Simulation summary

* Na2TiMoO6 (R3), -3% biaxial strain in the (0001) plane: rSCAN calculated band gap 2.42 eV
* Sb4PO4Cl (C2/m): PBE volume 18.0 Å³ per atom